1. reaction Ni(tmeda)Cl2* + H* → Ni(tmeda)Cl* + HCl* on Al/Ni-terminated NiAl(110) precovered with 11.0 H per nm², 1.64 nm² cell, tmeda: tetramethylethylenediamine: r²SCAN+rVV10//rev-vdW-DF2 (remark: the same calculation in rev-vdW-DF2 missed its lab check on clean surfaces' barriers) activation energy Ea (reference: reactants adsorbed separately) 1.77 eV
2. amorphous oxide with a metal composition of In:Ga:Zn = 2:3:1, Ga atom (bonded to 4 O; 3.76 Å from the defect) at interstitial H (charge -1; as H on metal; nearest metals In at 1.7 Å, Zn at 2.7 Å, Zn at 2.9 Å, Ga at 3.3 Å and Ga at 3.8 Å): r²SCAN (remark: such values missed their lab check; a learned potential made the glass; usually not the lowest form at this charge; includes a lasting rearrangement of the glass) ⁷¹Ga C_Q 21.1 MHz, asymmetry parameter η of the electric field gradient tensor 0.32